Calculated properties

With PBEsol+SOC, we obtain for tetragonal YTi2Mn3 [P4/mmm, no. 123] (in the unit cell of YTi2Ru3) (remark: doubtful) a density of states within about 0.2 eV of the Fermi level of 1.118 states/eV per atom, a largest spin moment on one atom of 2.232 μB and a largest orbital moment on one atom, in size of 0.009 μB.
With hybrid DFT (HSE06), we obtain for Sc2ZrZn6 [P6/mmm] a density of states within about 0.2 eV of the Fermi level of 0.561 states/eV per atom.
Calculations on CuSnGe2O6 [R3] with r2SCAN+rVV10 yield a density of states within about 0.2 eV of the Fermi level of 0.261 states/eV per atom.
Calculations on hexagonal Zr2NbC [P-6m2, no. 187] with DFT (PBEsol) yield a density of states within about 0.2 eV of the Fermi level of 0.996 states/eV per atom.
With DFT (PBEsol), we obtain for trigonal SnGePb6 [P3m1, no. 156] a density of states within about 0.2 eV of the Fermi level of 0.309 states/eV per atom.
With DFT (LDA), we obtain for Cu3Au-type Pt3Cd a density of states within about 0.2 eV of the Fermi level of 1.000 states/eV per atom.
With DFT (PBEsol), we obtain for tetragonal Si3Sn [I4/mmm, no. 139] a density of states within about 0.2 eV of the Fermi level of 0.503 states/eV per atom, a mean Fermi velocity of 13.44 10⁵ m/s, a Drude plasma energy (mean over directions) of 13.83 eV, a Drude plasma energy (in the basal plane) of 14.30 eV, a Drude plasma energy (along c) of 12.86 eV and a resistivity times mean free path, ρλ (mean over directions) of 4.241 10⁻¹⁶ Ω m².
With hybrid DFT (HSE06), we obtain for CaLaTi2O6 [R32] a density of states within about 0.2 eV of the Fermi level of 0.240 states/eV per atom.
Calculations on trigonal Hf2TiS2Se4 [P3m1, no. 156] ((0001)-plane biaxial strain: -4.5%) with DFT (LDA) yield a density of states within about 0.2 eV of the Fermi level of 0.208 states/eV per atom.
Calculations on SrZn2AlSi [Imm2] (on the lattice of CaZn2AlSi) with DFT (r2SCAN) yield a density of states within about 0.2 eV of the Fermi level of 0.196 states/eV per atom, a Drude plasma energy (mean over directions) of 4.586 eV and a resistivity times mean free path, ρλ (mean over directions) of 20.95 10⁻¹⁶ Ω m².
Calculations on trigonal Cu2Ga3 [P-3m1, no. 164] (uniaxial strain ∥ [0001]: +2.25%) with hybrid DFT (HSE06) yield a density of states within about 0.2 eV of the Fermi level of 0.320 states/eV per atom, an energy relative to the unstrained cell of 2.974 meV/atom and a uniaxial stress, positive in tension of 2.994 GPa.
With DFT (PBEsol), we obtain for cubic ZrNi4Ag [F-43m, no. 216] ((001)-plane biaxial strain: +1.2%) a density of states within about 0.2 eV of the Fermi level of 0.701 states/eV per atom, a Drude plasma energy (mean over directions) of 3.501 eV, a Drude plasma energy (in the basal plane) of 3.466 eV, a Drude plasma energy (along c) of 3.568 eV, a resistivity times mean free path, ρλ (mean over directions) of 12.51 10⁻¹⁶ Ω m² and a resistivity times mean free path, ρλ (in the basal plane) of 12.68 10⁻¹⁶ Ω m².
Calculations on antiperovskite Sc3InN [Pm-3m, no. 221] (-3.6% uniaxial deformation along [110], cell otherwise fixed) with OFR2 yield a density of states within about 0.2 eV of the Fermi level of 0.453 states/eV per atom, an energy relative to the unstrained cell of 18.12 meV/atom and a uniaxial stress, positive in tension of -9.481 GPa.
With DFT (PBEsol), we obtain for monoclinic Co2NiAl3 [C2/m, no. 12] ((001)-plane biaxial strain: -3%) a density of states within about 0.2 eV of the Fermi level of 0.418 states/eV per atom, an energy relative to the unstrained cell of 19.08 meV/atom and a mean in-plane stress, positive in tension of -8.900 GPa.
Calculations on monoclinic Ba3CoO6 [C2/m, no. 12] with DFT (PBEsol) yield a density of states within about 0.2 eV of the Fermi level of 0.615 states/eV per atom, a spin polarisation near the Fermi level of -98.11 % and a largest spin moment on one atom of 1.566 μB.
Calculations on tetragonal Hf2Nb2N3 [I4/mmm, no. 139] with r2SCAN+rVV10 yield a density of states within about 0.2 eV of the Fermi level of 0.412 states/eV per atom.
Calculations on tetragonal Hf4NiAl [I422, no. 97] with DFT (LDA) yield a density of states within about 0.2 eV of the Fermi level of 1.095 states/eV per atom.
Calculations on monoclinic ZrTiTe4 [P2/m, no. 10] (-3% uniaxial deformation along [001], cell otherwise fixed) with optB88-vdW (remark: doubtful) yield a density of states within about 0.2 eV of the Fermi level of 0.381 states/eV per atom.
With BEEF-vdW, we obtain for Pd2InCu3 [P4/mmm] a density of states within about 0.2 eV of the Fermi level of 0.315 states/eV per atom.
With optB88-vdW, we obtain for fluorite-type PtSn2 (+2.4% biaxial strain in (110), no Poisson relaxation) a density of states within about 0.2 eV of the Fermi level of 0.426 states/eV per atom, a mean Fermi velocity of 8.494 10⁵ m/s, an energy relative to the unstrained cell of 14.47 meV/atom and a mean in-plane stress, positive in tension of 3.581 GPa.
With hybrid DFT (HSE06), we obtain for In4GaN2Sb3 [R3m] a density of states within about 0.2 eV of the Fermi level of 0.122 states/eV per atom.
Calculations on TaP [P-62m] with DFT (PBEsol) yield a density of states within about 0.2 eV of the Fermi level of 0.399 states/eV per atom.
Calculations on orthorhombic osmium diboride [Pmmn, no. 59] (under 6 GPa) with revTPSS yield a density of states within about 0.2 eV of the Fermi level of 0.200 states/eV per atom.
Calculations on Y2Rh4AlGa3 [Amm2] with HSEsol yield a density of states within about 0.2 eV of the Fermi level of 0.392 states/eV per atom.